Simulation summary

crystal & case & theory & remark & quadrupole coupling C_Q of ¹¹⁵In [MHz] \\
\hline
amorphous In2O3 & In atom (bonded to 6 O; 3.70 Å from the defect) at an O vacancy holding two H (charge +2; as one H on metal and a hydroxyl; the missing O was bonded to 3 In; nearest metals In at 2.2 Å, In at 2.3 Å, In at 2.4 Å, In at 3.2 Å and In at 3.2 Å) & LAK on r²SCAN geometries & such values missed their lab check, which had only other elements; a learned potential made the glass & -112 \\